First-principles data

Within r2SCAN ΔSCF on r2SCAN+rVV10 geometries, an O atom (in C9H21O3Ti; bonded to C and Ti; one of 2 alike) of the adsorbed product of the step O-H* + Ti(OiPr)4 → O-Ti(OiPr)3* + iPrOH on ZnO(0001) (wurtzite, hydroxylated, 5.6 bridging OH/nm²) (0.92 nm⁻² coverage) (remark: not checked against measurements; the slab has an unscreened polarization field; the product may have lower forms) is found to have an O 1s binding energy shift referenced to the O bonded to C and Ti in gas-phase TTIP of -3.01 eV, an initial-state part of the O 1s shift (relative to O bonded to C and Ti in gaseous Ti(OiPr)4) of -2.17 eV and a final-state (screening) part of the O 1s shift (relative to O bonded to C and Ti in gaseous Ti(OiPr)4) of -0.84 eV.
Within HSE06-D3(BJ)//r2SCAN+rVV10, the etch step (*Ge)(*GeH)2GeH + I(g) → (*Ge)(*GeH)2Ge• + HI(g) (I• taking H) on Ge(110) with a single hydrogen atom chemisorbed on each first-layer germanium atom (cell area 1.36 nm²) (remark: not checked against measurements; without the halogen atom's spin-orbit coupling) is found to have an adsorption energy ΔE_ads of the unreacted species (more negative = more strongly bound) of -0.73 eV and an energy of reaction for infinitely separated reactants and products of -0.25 eV.
Within HSE06 on r2SCAN geometries, an In atom (bonded to 5 O; 3.55 Å from the defect) at interstitial H (charge -1; as a hydroxyl; nearest metals In at 2.5 Å, In at 2.6 Å, In at 2.8 Å, In at 3.0 Å and In at 3.3 Å) in amorphous In-Ga-O with In:Ga = 3:1 (remark: such values missed their lab check, which had only other elements; a learned potential made the glass; it may ionize in a larger cell; metals trap two of the electrons, and in HSE06 such forms are almost never as stable as charge +1) is found to have a ¹¹⁵In quadrupolar coupling constant C_Q of -270 MHz.
Within ωB97M-V//ωB97X-D3(BJ), gaseous Ni(hfac) (name: (hexafluoroacetylacetonato)nickel) (remark: not checked against measurements; a ground state's spin is unsure) is found to have an electron affinity (adiabatic) of 1.44 eV.
Within RPBE, a single Al adatom on bare CoSi2(111), ending in a Si-Co-Si trilayer (remark: the same calculation in r2SCAN+rVV10 missed its lab check on barriers) is found to have a hopping barrier along the easiest diffusion direction of 0.994 eV.
An O atom (bonded to 3 In and 1 Ga; 3.97 Å from the defect) at an O vacancy (charge +2; the missing O was bonded to 4 In; nearest metals In at 2.2 Å, In at 2.4 Å, In at 2.6 Å, In at 2.7 Å and In at 3.5 Å) in amorphous In-Ga-O with In:Ga = 2:1 was studied in LAK on r2SCAN geometries (remark: such values missed their lab check; a learned potential made the glass), where its ¹⁷O C_Q equals -1.23 MHz.
Within r2SCAN molecular dynamics, the recoil ejection of F from the surface of fluorinated bixbyite In2O3(111), with 10.1 F per nm² (T = 0 K, cell area A = 1.78 nm², E_recoil = 4.362 eV, outward and ⊥ surface, outermost F bound to 1 surface In, single trajectory) is found to have a peak magnitude of the restoring force acting on the F recoil of 2.78 eV/Å, an upward displacement of the F atom at maximum force of 0.53 Å, a zenith angle of the direction of travel as the ejected F clears the surface of 16 deg, a surface-parallel component of the F kinetic energy at escape of 0.07 eV, an E_kin of the slab at the instant the ejected F clears the surface of 0.21 eV and a maximum displacement magnitude among slab atoms when the F recoil has just cleared the surface of 0.27 Å.
(Ba, W) co-doped monoclinic Hf0.5Zr0.5O2 (P21/c) with 6.25% Ba and 6.25% W on the cation sites (unstressed, disorder represented by a single Hf14Zr14Ba2W2O64 quasirandom cell) was studied in DFT-LDA (remark: not checked against measurements), where its energy relative to the polar orthorhombic Pca2_1 phase equals -15.0 meV per formula unit.
Within r2SCAN+rVV10//rev-vdW-DF2, Si3H8(ads) → SiH3SiHSiH3(ads) + H(ads) on Si-terminated TaSi2(10-12), N(CH3)2-precovered at 3.9 nm⁻² (supercell area of 1.53 nm²) (remark: not checked against measurements; an adsorbed state may be short-lived; it may split as it lands; the surface itself rearranges; the layer rearranges into a higher form than its reference, and a lower one may exist) is found to have a reaction energy at infinite separation of the adsorbed species of -0.85 eV.
Within DFT (PBEsol), the band of the Si-H stretch of SiH2 bonded to N and O (the higher in wavenumber of 2 such; one mode per cell) at the reacting site before the step O-H* + O-SiH2(NEt2)* → (O)2SiH2* + HNEt2 (earlier: SiH2(NEt2)2 binds at O-H and loses NEt2 as HNEt2) on amorphous InGaZnO4 with 6.9 OH/nm² (1.2 nm² surface cell) (remark: not checked against measurements; one small patch, and a learned potential made the glass; rough, from few k-points) is found to have an IR intensity per cell summed over both in-plane directions of 120 km/mol.
the gas-phase reaction HfCp2Cl2 + SiH(OSiH3)3 → HfHCpCl2 + Si(OSiH3)3(cyclo[CHCHCHCHCH]) (second reactant: a molecular model of a hydride; surface modeled: silica) was studied in PBE0-D3(BJ)//ωB97X-D3(BJ) (remark: not checked against measurements), where its activation enthalpy at 298 K relative to the separated reactants on the singlet surface equals 147.7 kJ mol⁻¹.
Within harmonic transition-state theory on r2SCAN+rVV10//rev-vdW-DF2, the reaction Ru(cymene)(tmm)* → Ru(cyclo[C(C(CH3)2)CHCHC(CH3)CHCH])(tmm)* + H* on Ru(0001) (cymene: p-cymene, tmm: trimethylenemethane) (remark: the same calculation in rev-vdW-DF2 missed its lab check on barriers; an adsorbate's ring lies on the surface, and has nearly left its metal) is found to have a log₁₀(k_−1/s⁻¹), reverse step, per site with θ = 1 for each reacting adsorbate, T = 300 °C of -18.4.
a regular Si-N bond near the interface of nitrided SiO2 on Si(110) (0.2 Å into the amorphous SiO2 from interface 1, total charge 0, reaction: Si-N + H2 → Si-H + H-N) was studied in HISS + transition-state theory with a kT/h prefactor (remark: one path at one site in one model; may include a change elsewhere in the stack; not checked against measurements), where its log10 of the forward rate constant (s⁻¹) from the ZPE-corrected barrier at 125 °C equals -2.0, its log10 of the forward rate constant (s⁻¹) from the ZPE-corrected barrier at 400 °C equals 4.3, its zero-point-corrected log10 of the reverse reaction rate in s⁻¹ at 125 °C equals -11.9 and its zero-point-corrected log10 of the reverse reaction rate in s⁻¹ at 400 °C equals -1.5.
Within RPBE//rev-vdW-DF2, the reaction Al(acac)Cl* → Al(acac)* + Cl* on Al-terminated NiAl(100) (acac: acetylacetonate) (remark: an earlier saddle may be higher) is found to have a barrier height from the adsorbed reactant to the transition state of 0.80 eV.
Within r2SCAN meta-GGA, an O atom (bonded to 2 Ga and 1 Zn at 1.81 to 2.05 Å) in amorphous In-Ga-Zn oxide (In:Ga:Zn = 1:4:1) (defect-free, quenched sample 8) (remark: such values missed their lab check; a learned potential made the glass) is found to have a ¹⁷O C_Q of 4.91 MHz and an EFG tensor asymmetry of 0.78.
Within r2SCAN meta-GGA, niobium disilicide (P6222, no. 180) (C40 crystal, stretched in the [0001] direction, cell otherwise free to relax) is found to have a stiffness of the softest long-wavelength acoustic mode at a tensile strain of 10% of 87.6 GPa and a stiffness of the softest long-wavelength acoustic mode at a tensile strain of 15% of 61.6 GPa.
Within RPBE on rescaled r2SCAN geometries, cleavage fracture on a (111) plane decorated with Y_Ir substitutional defects in iridium (Fm-3m, no. 225) (1 Y per 4 primitive in-plane unit cells (planar density 3.91 × 10¹⁴ cm⁻²), electrically neutral cell, fracture plane between layers initially 2.22 Å apart) (remark: the same calculation in r2SCAN missed its lab check) is found to have a change in relaxed ideal work of fracture per Y atom (energy at the new surface minus that in the bulk, negative if embrittling) of -1.62 eV and a relative change in relaxed work of separation with respect to the pure crystal of -23.9 %.
the aqueous-phase hydrolysis of the In-O linkage by water in the In(OH)2(H2O)-OIn(OH)2(H2O) cluster representing In2O3 (neat H₂O, hydrolytic route, 3 added explicit H₂O) was studied in ωB97M-V/SMD//B3LYP-D4 (remark: this method missed its lab check; the metal has fewer neighbors than in many solids, so may react far more easily than its film; the metal may hold too few waters; ωB97M-V's barriers on metals are below measured ones; forms with a further bridge, which can be much lower, were left out), where its ΔE‡_elec(gas) contribution to ΔG‡ (25 °C) equals 21.1 kJ mol⁻¹, its contribution of implicit solvation to the free energy of activation at 25 °C equals 6.9 kJ mol⁻¹, its zero-point vibrational energy (ZPVE) contribution to the Gibbs energy of activation at 25 °C equals 0.3 kJ mol⁻¹, its ΔH‡_thermal (25 °C, excl. ZPE) equals -3.6 kJ mol⁻¹ and its −TΔS‡ at 25 °C equals 7.0 kJ mol⁻¹.
Within PBEsol ΔSCF on r2SCAN+rVV10 geometries, a C atom (in C4F6; bonded to F and 2 C; one of 2 alike) of reacted hexafluorobutadiene (rearranged) on pristine anatase TiO2(101) (0.86 nm⁻² coverage) (remark: its lab check passed, but had no case like this; other products may be lower) is found to have an EB(C 1s) (adsorbate-free surface E_vac = 0, calibrated to one experimental line) of 294.05 eV.
Within r2SCAN ΔSCF on r2SCAN+rVV10 geometries, an O atom (in C2H5O2; bonded to C, and to Si of the surface) of reacted acetic acid (turned into C2H5O2 (with H from the slab, on Si)) on α-cristobalite SiO2(101) with 4.9 Si-H per nm² (coverage 0.61 per nm²) (remark: its lab check passed, but had no case like this; other products may be lower) is found to have an EB(O 1s) (adsorbate-free surface E_vac = 0, calibrated to one experimental line) of 537.59 eV, a ΔBE(O 1s) vs. the substrate peak of -0.14 eV, an initial-state O 1s chemical shift referenced to the substrate signal of -0.11 eV and a relaxation contribution to the O 1s chemical shift with respect to the substrate peak of -0.03 eV.
Within DD-r2SCAN, germanium substituting for lanthanum in A-lanthanum oxide (total spin moment of 0 μB in the +1 charge state and 1 μB in the 0 charge state) (remark: one charge is never the lowest (negative U); the host also self-traps holes; such values missed their lab check) is found to have a 0 K emission peak width (FWHM) for capture of a VBM hole by the 0 charge state of 0.62 eV.
Within ωB97X-D3(BJ), SiH2Cl2 + HBr → SiH2BrCl + HCl (gas-phase protonolysis) is found to have a Si-Br distance (new bond, first product) of 2.20 Å, a Mayer bond order of the new Si-Br bond in the first product of 1.18, a net atomic charge of Si in the first product by Hirshfeld partitioning of 0.33 e, a d(H–Cl) of the new bond in the second product of 1.28 Å and a H-Cl Mayer BO (bond formed, product 2) of 0.99.
Within RPBE on rescaled rev-vdW-DF2 geometries, N penetration into CoSi(100) (Co/Si termination) (nitrogen coverage 1.3 nm⁻², from the most favorable site on the surface to the most favorable one at most 2.15 Å beneath it) (remark: not checked against measurements) is found to have an overall barrier height excluding zero-point energy of 2.22 eV.
the gas-phase dissociative electron attachment e⁻ + CoCp(CO)(CNMe) → CoCp(CO)⁻ + CNMe (CNMe: methyl isocyanide) was studied in B2GP-PLYP-D3(BJ)//ωB97X-D3(BJ) (remark: not checked against measurements; the double hybrid and the other functionals disagree), where its thermochemical onset at 0 K equals 2.14 eV.
Within optB86b-vdW on r2SCAN geometries, indium substituting for silicon in molybdenum disilicide (I4/mmm, no. 139) (Δμi ≤ 0 and vacancy E_f ≥ 0 as the only bounds on the rich limits, no limits from other compounds) (remark: not checked against measurements; may not be converged with the cell's size) is found to have a defect formation energy of dissolved In, Mo-rich chemical potentials, bulk In reference of 1.50 eV and a defect formation energy of dissolved In, Si-rich chemical potentials, bulk In reference of 2.19 eV.
Arsenic at an interstitial site in zinc-blende ZnS (F-43m, no. 216) (best-case growth conditions for incorporation, μ_As = 0 eV with the elemental standard state as zero) was studied in r2SCAN with HSE06 band edges (remark: a lower state may be missing; an unsure finite-size correction; the guest may have taken a host atom's site; not checked against measurements), where its charge-state +3 formation energy (EF at the VB maximum) equals 1.36 eV.
InGaZnO4 (R3m) with Ti on 4% of the In sites (4.9×10²⁰ cm⁻³) (crystal with Ga and Zn in separate layers, periodic array of neutral dopants, at the undoped r2SCAN lattice, no spin-orbit coupling) was studied in LAK on r2SCAN geometries (remark: not checked against measurements), where its electron–dopant scattering potential (rms matrix element × cell volume) for states 0.50 Å⁻¹ apart and 0.80 eV from the band edge equals 17 eV Å³.
the AlH(CH2)(CH3)···OH complex in the exit channel of the gas-phase abstraction reaction between AlH(CH3)2 and atomic oxygen (S = 1) was studied in PBE0-D3(BJ)//ωB97X-D3(BJ) (remark: not checked against measurements), where its enthalpy minus the summed enthalpies of the isolated reactants, all at 298 K equals -231.5 kJ mol⁻¹.
Within RPBE on rescaled rev-vdW-DF2 geometries, O migration (inward) at ScSi(010) (Sc termination) (c < a < b setting, O overlayer of 10.3 nm⁻² (6/cell), least-bound adatom moving from its lowest-energy surface site to its lowest-energy site at depth ≤ 2.15 Å, the rest remaining on the surface) (remark: not checked against measurements; metastable, as a structure with a displaced host atom lies lower; a lower minimum on the outer side makes the barrier from there higher; the saddle leads to a state with another adatom moved; not the effective barrier, as the route passes a lower minimum that would trap the atom) is found to have an ETS − EIS without zero-point energy of 0.82 eV.
the reaction Rh(cod)(Cp)* → Rh(cod)* + (Cp)* on Rh(211) precovered with 11.2 H per nm² (1.78 nm² cell, cod: 1,5-cyclooctadiene) was studied in harmonic transition-state theory on RPBE//rev-vdW-DF2 (remark: an adsorbate's ring lies on the surface, and has nearly left its metal; the barrier may be too high, as the path starts above the reactants' lowest state; may be too fast, as any rise to the separated fragments isn't counted; the reactant is unbound in this method, so this means little), where its log10 of the forward rate coefficient in s⁻¹ at 200 °C equals -0.8, its log10 of the forward rate coefficient in s⁻¹ at 300 °C equals 1.5 and its log10 of the forward rate coefficient in s⁻¹ at 400 °C equals 3.1.
A suspended (110)-oriented film, 0.71 nm in thickness, of zirconium trialuminide (I4/mmm, no. 139) (D0₂₃, 5 atomic layers, symmetric Al termination) was studied in r2SCAN meta-GGA, where its optimized spacing between layers 1 and 2, counted from the top surface equals 1.158 Å, its optimized spacing between layers 2 and 3, counted from the top surface equals 1.541 Å and its optimized spacing between layers 3 and 4, counted from the top surface equals 1.541 Å.
Within PBEsol on r2SCAN geometries, Rh in solid solution in tungsten (Pm-3n, no. 223) (remark: the same calculation in r2SCAN missed its lab check) is found to have an activation energy for interstitial diffusion at equilibrium, referenced to the most stable site of 7.17 eV.